gas-phase protolysis MnCp2 + HBr → MnCpBr + CpH
functional: ωB97X-D3(BJ)
length of the new manganese–bromine bond in the first reaction product: 2.35 Å
Mn–Br Mayer bond order in the first product (new bond): 0.98
q_Hirshfeld(Mn) in product 1: 0.40 e
H-C bond length in the second product (bond formed by the reaction): 1.11 Å
H-C Mayer BO (bond formed, product 2): 0.92